Calculated properties

Y3CuAl3 in P-1, neutral Al vacancy (next to 2 Al), 28-atom cell / DFT (r2SCAN) / maximum host-atom displacement: 0.052 angstrom
ordered Mg0.25Cd0.75Te in No. 121, neutral O interstitial (O_i), periodic cell with 40 atoms / DFT (r2SCAN) / maximum host-atom displacement: 0.578 angstrom
NbWS4 in P1, neutral H interstitial, 36-atom cell / r2SCAN+D3(BJ) / maximum host-atom displacement: 0.055 angstrom
CaMg4Rh in Pmma, neutral Mg-on-Ca antisite, 24-atom cell / DFT (r2SCAN) / maximum host-atom displacement: 0.108 angstrom
Zr3AlS in No. 63, neutral S self-interstitial (S_i), periodic cell with 30 atoms / DFT (r2SCAN) / maximum host-atom displacement: 0.489 angstrom
MgSn3Zn2O6 in No. 25, neutral Mg self-interstitial (Mg_i), periodic cell with 24 atoms / HSE06+D3 / maximum host-atom displacement: 3.502 angstrom
BaScP2O8 in No. 164, neutral H interstitial (H_i), periodic cell with 36 atoms / DFT (r2SCAN) / maximum host-atom displacement: 0.319 angstrom
Nb3Pd2 in No. 139, neutral B interstitial (B_i), periodic cell with 25 atoms / DFT (r2SCAN) / maximum host-atom displacement: 0.162 angstrom
HfZr2Pt4Sb4 in No. 121, neutral Hf self-interstitial (Hf_i), periodic cell with 33 atoms / DFT (r2SCAN) / maximum host-atom displacement: 0.396 angstrom
LiOH in P4/nmm, neutral Li interstitial, 48-atom cell / r2SCAN+D3(BJ) / maximum host-atom displacement: 0.363 angstrom
Ca2GeP2 in No. 36, neutral Li interstitial (Li_i), periodic cell with 30 atoms / DFT (r2SCAN) / maximum host-atom displacement: 0.325 angstrom
La2TiIr4P3 in No. 115, neutral Ar interstitial (Ar_i), periodic cell with 30 atoms / DFT (r2SCAN) / maximum host-atom displacement: 1.112 angstrom
Li2TiN2 in No. 164, neutral H interstitial (H_i), periodic cell with 45 atoms / DFT (r2SCAN) / maximum host-atom displacement: 0.094 angstrom
CsB3H3 in No. 225, neutral Cs self-interstitial (Cs_i), periodic cell with 28 atoms / DFT (r2SCAN) / maximum host-atom displacement: 0.761 angstrom
VIr7 in No. 225, neutral O interstitial (O_i), periodic cell with 32 atoms / DFT (r2SCAN) / maximum host-atom displacement: 0.278 angstrom
indium(III) arsenate in No. 141, neutral O vacancy (VO), periodic cell with 36 atoms / DFT (r2SCAN) / maximum host-atom displacement: 0.346 angstrom
durangite (NaAlAsO4F), neutral He interstitial (He_i), periodic cell with 32 atoms / DFT (r2SCAN) / maximum host-atom displacement: 0.426 angstrom
Ga3P2As in No. 9, neutral Cu interstitial (Cu_i), periodic cell with 36 atoms / DFT (r2SCAN) / maximum host-atom displacement: 0.068 angstrom
PtPd9Ag2 in No. 123, neutral Ag-on-Pd antisite defect (AgPd) (site 2 of 4), periodic cell with 24 atoms / DFT (r2SCAN) / maximum host-atom displacement: 0.023 angstrom
Fr2ScInCl6 in No. 225, neutral Sc self-interstitial (Sc_i), periodic cell with 30 atoms / DFT (r2SCAN) / maximum host-atom displacement: 0.892 angstrom
Mg3Cd3S2Se4 in No. 156, neutral Se self-interstitial (Se_i), periodic cell with 36 atoms / hybrid DFT (HSE06) / maximum host-atom displacement: 1.309 angstrom
Pd5Si in No. 63, neutral O interstitial (O_i), periodic cell with 36 atoms / DFT (r2SCAN) / maximum host-atom displacement: 0.200 angstrom
TlCdF2Cl in No. 99, neutral H interstitial (H_i), periodic cell with 30 atoms / r2SCAN+rVV10 / maximum host-atom displacement: 1.409 angstrom
Rb4Au2O in C2/m, neutral Au vacancy, 35-atom cell / DFT (r2SCAN) / maximum host-atom displacement: 0.172 angstrom